Computed values

| Formula | Case | Functional | Remark | Result |
|---|---|---|---|---|
| amorphous indium gallium zinc oxide with an atomic ratio of In:Ga:Zn = 4:1:1 | metal with a share of the trapped electrons at interstitial H (charge -1; with two electrons trapped on metals) | r2SCAN meta-GGA | such values missed their lab check, which had only other elements; a learned potential made the glass; some sites may ionize in a larger cell; some sites aren't minima in HSE06; most sites include a lasting rearrangement of the glass; most sites are probably less stable than at charge +1 | ¹¹⁵In NMR quadrupolar coupling magnitude abs(C_Q), averaged over the 4 sites with 5 In–O bonds each 265 MHz |
| the reaction CH3CHCH* → CH3CCH* + H* on Si-terminated IrSi(011) (axes b < a < c) | - | optB88-vdW//rev-vdW-DF2 | the same calculation in rev-vdW-DF2 missed its lab check | activation energy from the adsorbed reactant 1.06 eV |
| amorphous MoO3 with 4.1 × 10¹⁴ OH/cm² (model of Mo native oxide) | reaction O-H* + HfCp2Me2 → O-Hf(C5H5)Me2* + CpH (HfCp2Me2 = bis(cyclopentadienyl)dimethylhafnium), cell footprint 1.46 nm², gas pressure set to 10 Pa | transition-state theory on rev-vdW-DF2//r²SCAN+rVV10 | this method missed its lab check on sticking probabilities; an upper limit; from a constrained structure, not a true saddle; one patch of a glass that a learned potential made; with estimated vibrations | log10 of the first-order rate constant for reaction of the adsorbed species, in s⁻¹, at 250 °C 2.4 |
| H interstitial in amorphous In-Ga-Sn-O (In:Ga:Sn = 4:1:1) | independent structural model 1 with 155 atoms | r²SCAN + transition-state theory | a learned potential made the glass; the activation energy is too high, to judge by measurements | Ea of defect diffusion in charge state +1, 100–400 °C 1.29 eV; log10 of the Arrhenius prefactor of the diffusivity in cm²/s for charge +1 between 100 and 400 °C -2.4 |